Within PBE+D3(BJ), the point defect Bi_Sn (site 2 of 2) in ordered Sn0.75Ge0.25O2 (Immm) (1 in 6) (remark: doubtful: it includes the strain energy of another functional's geometry) is found to have a ΔE_sub of 2.81 eV. Within DFT (r2SCAN), B2 RuTi (Pm-3m) is found to have an electronic DOS in a window of about ±0.4 eV centered on the Fermi energy of 0.246 states/eV per atom.